HSE06 gives the (100) surface plane of LaCuCoP2 (I-4m2, No. 119) (7.9-Å-thick slab) (remark: doubtful: it includes the strain energy of another functional's geometry) a surface energy of 1.1 J/m2.
HSE12s gives MgSc2Zn (P4/mmm, No. 123) a density of states within about 0.4 eV of the Fermi level of 0.661 states/eV per atom.
HSE06 predicts that the (001) surface plane of Au3Cu2 (Immm, No. 71) (22.5-Å-thick slab) has a work function of 5.0 eV.
HSE12s gives the (11-20) surface of In2Al2NP3 (P3m1) (7.7 Å film) an electron affinity of 4.0 eV.
PBEsol predicts that La2GeS5 (Pbam, No. 55) has a bulk modulus of 84 GPa.
PBEsol gives Cu3AgSi2S2Se4 (P1, No. 1) a mean electron effective mass of 0.13 m_e.
BLYP gives the (110) surface plane of B2 VRu (Pm-3m, No. 221) (16.8-Å-thick slab) a work function of 4.3 eV.
vdW-DF3-opt2 predicts that La_Y (next to 3 P and 3 Te) in Y8P3Te4Se (R-3m, No. 166) (sublattice concentration 1/16) has a density of states within about 0.4 eV of the Fermi level of 0.390 states/eV per atom.
r²SCAN predicts that Co2VGe2 (I4/mmm, No. 139) has a density of states within about 0.4 eV of the Fermi level of 0.882 states/eV per atom, a spin polarisation near the Fermi level of 1.54 % and a largest spin moment on one atom of 2.296 μB.
PBEsol gives the (11-20) surface plane of Ta4ZnGaC2 (P-6m2, No. 187) (6.2-Å-thick slab) a density of states within about 0.2 eV of the Fermi level of 0.602 states/eV per atom.
PBEsol gives Pt5PbSi (P4/mmm) a density of states within about 0.4 eV of the Fermi level of 0.225 states/eV per atom.
r²SCAN gives Zn3S2Se (P21) a lattice constant a of 3.870 Å, a lattice constant b of 6.353 Å and a lattice constant c of 10.24 Å.